Simulation summary

GGA-PBEsol gives the (100) surface of EuHBr (space group P4/nmm) (10.1 Å film) a magnetization M of 2.3 μ_B/atom.